Computed values

r²SCAN+rVV10 gives an isolated Ta adatom on W(110) under 3% biaxial tensile strain a nearest-neighbor W distance at the saddle point of the minimum-barrier hop of 2.46 angstrom, a zTS − z_top(clean) for the lowest-barrier hop of 1.93 angstrom, a Bader charge at the saddle point of the lowest-barrier hop of 0.30 e and an adatom spin moment magnitude (Hirshfeld) at the lowest-barrier hopping saddle point of 0.00 μB.